First-principles data

cubic Ce6Ga2ON [Fm-3m] by MACE-MPA-0 (machine-learned potential) → modulus of rigidity (Hill average) 31.75 GPa, Young's modulus (Voigt–Reuss–Hill average) 82.94 GPa, frequency of the highest optical mode at Γ in the computed cell 373.0 cm^-1, ΔE_mix vs. Pm-3m Ce3GaN and Pm-3m Ce3GaO -1.796 meV per atom, ν_VRH 0.306, v_L (polycrystal) 3.928 km s⁻¹
cubic BaCoIn3 [Pm-3m] by DFT-PBEsol → modulus of rigidity (Hill average) 35.32 GPa, Young's modulus (Voigt–Reuss–Hill average) 89.29 GPa, elastic constant C11 150.2 GPa, elastic constant C12 19.47 GPa, elastic constant C44 22.78 GPa, orientationally averaged unscreened plasma frequency 2.040 eV
trigonal Ni2Zn2Ge [P-3m1] by PET-OMat-S (machine-learned potential) → modulus of rigidity (Hill average) 53.56 GPa, Young's modulus (Voigt–Reuss–Hill average) 140.1 GPa, elastic constant C11 202.8 GPa, elastic constant C12 103.2 GPa, elastic constant C13 69.22 GPa, elastic constant C33 207.7 GPa
tetragonal CaZrIr2 [P4/mmm] by DFT-HSE06 → modulus of rigidity (Hill average) 69.25 GPa, Young's modulus (Voigt–Reuss–Hill average) 176.4 GPa, elastic constant C11 246.0 GPa, elastic constant C12 71.72 GPa, elastic constant C13 82.97 GPa, elastic constant C33 203.1 GPa
tetragonal Mg2NbPd3 [P4/mmm] by MACE-MPA-0 (machine-learned potential) → modulus of rigidity (Hill average) 53.58 GPa, Young's modulus (Voigt–Reuss–Hill average) 139.7 GPa, elastic constant C11 188.2 GPa, elastic constant C12 71.47 GPa, elastic constant C13 96.76 GPa, elastic constant C33 158.4 GPa
hexagonal LiBa2AgAs2 [P-6m2] by PET-MAD-S 1.6 (machine-learned potential) → modulus of rigidity (Hill average) 31.42 GPa, Young's modulus (Voigt–Reuss–Hill average) 75.87 GPa, elastic constant C11 94.63 GPa, elastic constant C12 22.45 GPa, elastic constant C13 22.01 GPa, elastic constant C33 70.28 GPa
In5P2As2Sb [Imm2] by DFT-PBEsol → modulus of rigidity (Hill average) 27.04 GPa, Young's modulus (Voigt–Reuss–Hill average) 69.89 GPa, ν_VRH 0.292, empirical-model Hv 4.083 GPa, v_L (polycrystal) 4.150 km s⁻¹, S-wave velocity of the polycrystalline material 2.248 km s⁻¹
tetragonal YSc2GaC [P4/mmm] by SevenNet-l3i5 (machine-learned potential) → modulus of rigidity (Hill average) 51.79 GPa, Young's modulus (Voigt–Reuss–Hill average) 129.9 GPa, elastic constant C11 195.6 GPa, elastic constant C12 56.48 GPa, elastic constant C13 31.73 GPa, elastic constant C33 168.7 GPa
triclinic Cd2MgZn3Te6 [P1] by PET-OMat-S (machine-learned potential) → modulus of rigidity (Hill average) 16.78 GPa, Young's modulus (Voigt–Reuss–Hill average) 43.82 GPa, frequency of the highest optical mode at Γ in the computed cell 249.0 cm^-1, ΔE_mix vs. Cc CdZn2Te3 and Cc CdMg2Te3 3.937 meV per atom, ν_VRH 0.306, v_L (polycrystal) 3.410 km s⁻¹
trigonal Y2Pt3PdGa2 [P3m1] by PET-OMAD-S (machine-learned potential) → modulus of rigidity (Hill average) 44.07 GPa, Young's modulus (Voigt–Reuss–Hill average) 118.5 GPa, elastic constant C11 195.5 GPa, elastic constant C12 118.0 GPa, elastic constant C13 83.30 GPa, elastic constant C33 189.9 GPa
orthorhombic Ba2Hg3Ga [Pmm2] by DFT-HSE06 → modulus of rigidity (Hill average) 14.27 GPa, Young's modulus (Voigt–Reuss–Hill average) 36.91 GPa, ν_VRH 0.293, v_L (polycrystal) 2.421 km s⁻¹, S-wave velocity of the polycrystalline material 1.310 km s⁻¹, Θ_D (elastic) 137.9 K
tetragonal Cu3P2 [P-4m2] by MACE-MPA-0 (machine-learned potential) → modulus of rigidity (Hill average) 16.74 GPa, Young's modulus (Voigt–Reuss–Hill average) 47.74 GPa, elastic constant C11 133.8 GPa, elastic constant C12 99.87 GPa, elastic constant C13 86.17 GPa, elastic constant C33 158.0 GPa